- second saddle point on the path by which F⁻ cleaves the Si–O bond of the SiO$_2$ model compound Si(OH)$_3$-OSiH$_3$ in water, 6 further explicit waters, etchant at 1 mol/L, associative path; at this point: Si-O breaks: B3LYP-D4/C-PCM Si–O distance to the leaving group 2.294 Å, imaginary-mode frequency ν$_i$ (magnitude) 178 cm-1
- gas-phase reaction SbEt3 + NH3 → SbEt2(NH2) + C2H6: PBE0-D3(BJ) magnitude of the imaginary frequency at the transition state 827 cm-1, N···H separation in the TS structure for the bond undergoing scission 1.135 Å, Sb···C separation in the TS structure for the bond undergoing scission 2.741 Å, transition-state C-H bond length (bond being formed) 1.642 Å, transition-state Sb-N bond length (bond being formed) 2.217 Å
- one S-for-Si substitution 3.1 Å deep in C54-type TiSi$_2$(111) with Si termination, cell edges a₀ < b₀ < c₀: rev-vdW-DF2 (remark: this method missed its lab check on pure metals; the clean surface is partly reconstructed) E$_{sub}$ (S from H$_2$S(g) − H$_2$(g), Si to Si(s)) -0.14 eV, solute segregation energy (zero at the corresponding site 4.4 Å deep, negative where this site is more stable) -0.01 eV
- gaseous Ru(O2CH)2, name: bis(formato)ruthenium: binary-encounter-Bethe (BEB) theory on Hartree-Fock orbitals with an ωB97M-V threshold (remark: not checked against measurements; Hartree-Fock's electronic state may differ from DFT's) σ$_{ion}$ (total, electron impact, 10 eV) 0.0536 Å², σ$_{ion}$ (total, electron impact, 12 eV) 0.168 Å², σ$_{ion}$ (total, electron impact, 15 eV) 0.991 Å², σ$_{ion}$ (total, electron impact, 20 eV) 3.17 Å², σ$_{ion}$ (total, electron impact, 30 eV) 7.25 Å², σ$_{ion}$ (total, electron impact, 50 eV) 11.3 Å²
- the reaction cyclo[C(CH2CH3)CH2CH2CHCH]* → EtCpH* + H* on Ru(10-15), EtCpH: 1-ethylcyclopentadiene: rev-vdW-DF2 (remark: not checked against measurements) ΔE$_{rxn}$ (species adsorbed separately) -0.49 eV
- amorphous oxide with a metal composition of In:Ga:Zn = 4:1:1, O atom (bonded to 2 In, 1 Ga and 1 Zn; 2.55 Å from the defect) at an O vacancy holding two H (charge 0; as two H on metals; the missing O was bonded to 3 In and 1 Ga; nearest metals In at 2.2 Å, In at 2.2 Å, In at 2.2 Å, Ga at 2.3 Å and In at 3.1 Å): r2SCAN (remark: not checked against measurements; a learned potential made the glass; with the core hole its sign may differ) ΔE$_B$(O 1s, initial state) with respect to the pristine-film O average 0.07 eV, initial-state contribution to the O 1s binding energy shift, referenced to the same atom with no defect present 0.24 eV
- the fourth transition state in the aqueous cleavage of the Si-N bond of Si(NH2)(OH)2-NHSiH3 (a cluster model of silicon nitride) by F⁻, 3 further explicit waters, etchant at 1 mol/L, associative path; at this point: Si-N breaks: B3LYP-D4/C-PCM Si–N distance to the leaving group 2.342 Å, imaginary-mode frequency ν$_i$ (magnitude) 144 cm-1
- diamond cubic Si (Fd-3m), Rh on Si's site, charge 0, spin 1/2, about C3v symmetry, nucleus: Si with 4 Si at 2.35 to 2.36 Å, 7.79 Å from the atom with the most spin, mean of 3 alike: DD-PBE0 on HSE06 geometries (remark: sensitive to the k-mesh; the isotropic part lacks core polarization) Fermi-contact hyperfine coupling a for silicon-29 -12.8 MHz, ²⁹Si anisotropic HFCC A$_{aniso}$ (A∥ = A$_{iso}$ + 2A_aniso) -1.86 MHz
- a-InGaZnO$_4$ obtained at a quenching rate of 270 K ps⁻¹, Ga atom (bonded to 4 O; 3.56 Å from the defect) at an O vacancy holding one H (charge -1; as H on metal; the missing O was bonded to 2 In, 1 Ga and 1 Zn; nearest metals In at 1.9 Å, Ga at 1.9 Å, Zn at 2.0 Å, In at 2.7 Å and Ga at 3.6 Å): r2SCAN (remark: not checked against measurements; a learned potential made the glass; it may ionize in a larger cell; metals trap two of the electrons, and in HSE06 such forms are almost never as stable as charge +1; without the cell's charged background, about 0.2 eV higher per unit of positive charge; with the core hole its sign may differ) ΔE$_B$(Ga 1s, initial state) with respect to the pristine-film Ga average -0.05 eV, initial-state contribution to the Ga 1s binding energy shift, referenced to the same atom with no defect present -0.14 eV
- Co2Si-type dinickel germanide, at the r2SCAN equilibrium geometry, lattice constants ordered b < a < c: LAK + Boltzmann transport with a constant mean free path (remark: the same calculation in r2SCAN missed its lab check; the mean Hall coefficient's sign depends on the scattering that is assumed) ordinary Hall coefficient R$_0$ at 295 K in a weak field parallel to a (negative for electron-like carriers) -0.359 ×10⁻¹⁰ m³/C, ordinary R$_H$ (B ∥ b, B → 0, 295 K) -2.03 ×10⁻¹⁰ m³/C, low-field ordinary R$_H$ (295 K, H ∥ c) -0.045 ×10⁻¹⁰ m³/C, directionally averaged low-field Hall coefficient R$_0$ at T = 295 K -0.810 ×10⁻¹⁰ m³/C
- zircon-type hafnium orthosilicate, Si–vacancy defect pair (Si$_{Hf}$–V$_{O}$), charge +2, Cs symmetry, local vibrational mode: the highest of 5, mostly of atoms other than the defect's Si, in a phonon gap: r2SCAN fractional contribution to the mode's kinetic energy from the largest contributor of 3 oxygen atoms 1.83 Å from the defect's silicon 0.17, fractional contribution of a nearby silicon atom to the kinetic energy of the mode (greater of 2 such contributions) 0.10, fractional contribution to the mode's kinetic energy from the 2nd largest contributor of 3 oxygen atoms 1.83 Å from the defect's silicon 0.05, fractional contribution to the mode's kinetic energy from the 3rd largest contributor of 3 oxygen atoms 1.83 Å from the defect's silicon 0.04, kinetic energy distribution (KED) fraction for the more strongly contributing of 2 O atoms located 1.89 Å from the defect Si 0.03, modal kinetic energy fraction (one Si at 2.65 Å from the defect Si) 0.03
- non-polar orthorhombic (Pbcn) HfO2 with Si on 6.25% of the cation sites, clamped to the polar phase's (001) plane at -1% biaxial strain, in its own lowest orientation, one quasi-random Hf30Si2O64 cell: PBEsol (remark: not checked against measurements) total energy difference with respect to the Pca2_1 ferroelectric film 32.4 meV per formula unit